Calculated properties

PBEsol gives CsSbH (C2/m, no. 12) a mean atomic volume of 32 Å³ per atom.

MACE-MPA-0 (machine-learned potential) predicts that Fe2Co2Ni5 (C2/m) has a mean atomic volume of 11 Å³ per atom.